Simulation summary

Task: estimate the r2SCAN+rVV10 result for bis(ethylcyclopentadienyl)ruthenium adsorbed on a full inhibitor layer of butanoic acid (bound by nPrCOOH + OH* → C4H7O2* + H2O; 3.4 per nm²), less one molecule per cell, on non-crystalline SiO₂ with 4.1 surface OH groups per square nanometer (A = 1.45 nm² per cell) (remark: not checked against measurements; one patch of a glass that a learned potential made; the slab has a lower form).
Answer: adsorption energy for molecular (undissociated) adsorption, negative if favourable -0.81 eV

Task: estimate the rev-vdW-DF2 result for adsorbed IrH(PF₃)₄ on Ir(111) (remark: some starts fell apart, so it may be short-lived).
Answer: ΔE_ZPE upon adsorption 0 eV, Bader net charge Q_ads -0.10 e, ΔΦ (after minus before adsorption) at one adsorbate per 1.61 nm² -0.26 eV and ω_max of the adsorbate (harmonic) 1831 cm^-1

Task: estimate the rev-vdW-DF2 result for one Br dopant at a first-layer Mo lattice site of the Mo(110) slab (bromine relaxes away from the ideal site).
Answer: Br height above the topmost atoms of the clean surface 1.62 Å, off-site relaxation distance of bromine 1.99 Å, Br–Mo nearest-neighbour distance 2.62 Å, net charge on bromine (Bader partitioning) -0.54 e and Δr_max (host atoms) 0.11 Å

Q: What does LAK on r2SCAN geometries give for the P63mc phase of GaN incorporating 2.7×10²¹ Si atoms per cm³ in place of 6.25% of its N atoms (periodically repeated neutral dopants, lattice constants fixed at the undoped r2SCAN values, no SOC) (remark: not checked against measurements)?
A: The EC(doped) − EC(undoped) with the host cores aligned is 0.103 eV, the band-unfolding weight of the CBM state is 82 %, the Si contribution to the conduction band minimum is 0.9 % and the Ec(minority spin) − Ec(majority spin) is 0.021 eV.

Task: estimate the ωB97M-V/C-PCM//B3LYP-D4 result for the solution-phase reaction Sn(OH)₃(OSn(OH)₃) + H₂SO₄ = Sn(OH)₃(OS(O)₂(OH)) + Sn(OH)₄ (as written, in water) (un-ionized molecules at 1 M in pure water, without explicit solvation) (remark: checked against only a few measurements).
Answer: Gibbs free energy of reaction at 25 °C -10.1 kJ/mol

Task: estimate the r2SCAN+rVV10 result for orthorhombic Pca2_1 HfO₂ with Al and Si on 12.5% and 6.25% of the cation sites and compensating V_O on 3.12% of the O sites (mechanically free, single Hf₂₆Al₄Si₂O₆₂ SQS, monodomain, long axis as 1, polarization as 3, sign of P taken from the fluorite reference) (remark: not checked against measurements).
Answer: elastic stiffness coefficient c44 (Voigt notation) 71 GPa, elastic stiffness coefficient c55 (Voigt notation) 48 GPa and elastic stiffness coefficient c66 (Voigt notation) 90 GPa

Task: estimate the PBEsol on r2SCAN geometries result for Cu_Ru at the (0001) I1 stacking fault in Ru (P6₃/mmc, no. 194) (remark: not checked against measurements; the reference site may not be converged).
Answer: segregation energy at the site closest to the fault plane (negative = bound) -0.244 eV

Q: What does RPBE on rescaled rev-vdW-DF2 geometries give for Cl substituting for one Rh atom at a depth of 4.3 Å in Al/Rh-terminated RhAl(110) (remark: the same calculation in rev-vdW-DF2 missed its lab check on pure metals)?
A: The substitution energy of Cl for Rh (Cl referenced to gas-phase HCl minus ½ H₂, Rh to solid Rh) is 5.85 eV.

Task: estimate the rev-vdW-DF2 with HSE06 band edges result for the point defect Bᵢ in hafnium zirconium oxide HfZrO₄ (Cmmm, no. 65) (μi = μi(pure element) for every species) (remark: a lower state may be missing; not checked against measurements).
Answer: formation energy for EF in the middle of the band gap -1.25 eV and thermodynamically stable charge state at EF = E_VBM + Eg/2 3 e

Q: What does GGA-PBEsol give for the band of the rock of NH2 bonded to N (mixed with the bend of NH bonded to Mo and N; one mode per cell) at the reacting site after the step N-MoF5* + N2H4 → N-MoF4(NHNH2)* + HF (earlier: MoF6 binds at N-H and loses F as HF; one surface proton had also moved) on β-Si₃N₄(0001) with 6.0 NH₂/nm² and 6.0 NH/nm² (in-plane cell area of 1.5 nm²) (remark: not checked against measurements; the product may have lower forms; rough, from few k-points)?
A: The infrared intensity per cell, sum of the two in-plane polarizations is 2.5 km/mol.

Task: estimate the RPBE//rev-vdW-DF2 result for adsorbed SiH₃SiHSiH₃ on silicon-terminated MoSi₂(101̄1) (hexagonal polymorph) (remark: the same calculation in rev-vdW-DF2 missed its lab check; some starts fell apart, so it may be short-lived).
Answer: formation energy with SiH₄(g) and H₂(g) as reference states 0.00 eV

Q: What does DD-RSH-CAM give for the point defect Mo_Si in sinoite (Si₂ON₂) (remark: less sure for a partly filled d or f shell; the host's gap may be too wide)?
A: The (1-/3-) CTL above the VBM is 7.14 eV and the (1-/3-) CTL below the CBM is 0.97 eV.

Q: What does harmonic transition-state theory on r2SCAN+rVV10//rev-vdW-DF2 give for the reaction Pt(CH2CHCH2)2* → Pt(CH2CHCH2)* + CH2CHCH2* on Si-terminated PtSi(011) (axes b < a < c) (remark: the same calculation in rev-vdW-DF2 missed its lab check on barriers)?
A: The log10 of the rate constant of the forward reaction in s⁻¹ at 200 °C is 7.2, the log10 of the rate constant of the forward reaction in s⁻¹ at 300 °C is 8.3, the log10 of the rate constant of the forward reaction in s⁻¹ at 400 °C is 9.0, the common logarithm of the rate constant of the back reaction in s⁻¹ per site, at 300 °C and unit coverages is 6.0 and the log10 of the fraction of gas-phase collisions with the surface that lead to reaction at 300 °C is 0.0.

Q: What does r2SCAN+rVV10 give for a substrate-free HfO₂ film 5 cation layers thick, cut parallel to the (1̄11) plane of the monoclinic P21/c crystal (after adsorption of 3 H₂O per 44 Å² on each of the two surfaces) (remark: not checked against measurements)?
A: The ΔE vs. bulk m-phase (P21/c) and free H₂O at 0 K is -18.8 meV per cation.

Task: estimate the LAK ΔSCF on r2SCAN geometries result for an O atom (neighbours Ga at 1.80 Å (which has 4 O), Ga at 1.84 Å (4 O), Zn at 2.03 Å (4 O)) in reduced-density amorphous InGaZnO₄ (ρ = 4.75 g cm⁻³) (defect-free, melt-quenched sample 6) (remark: not checked against measurements; a learned potential made the glass).
Answer: ΔEB(O 1s) with respect to the pristine-film O average 0.11 eV

Q: What does LAK on r2SCAN geometries give for 1.3×10²¹ cm⁻³ Bi-doped SiC (polytype 4H, P63mc, Si-site dopant fraction 2.78%) (ordered neutral k-site dopants, 4 C neighbors, undoped-host lattice (r2SCAN), site sym. 3m, w/o SOC) (remark: not checked against measurements; another form is close in energy, and other methods may prefer it; its carriers are neither clearly free nor bound)?
A: The mean energy of the Bi s level in the conduction band (above the valence band edge) is 2.99 eV, the bottom of the Bi s level in the conduction band (above the valence band edge) is 2.73 eV, the top of the Bi s level in the conduction band (above the valence band edge) is 3.38 eV, the filling of the Bi s level in the conduction band is 49 % and the share on Bi of the Bi s level in the conduction band is 30 %.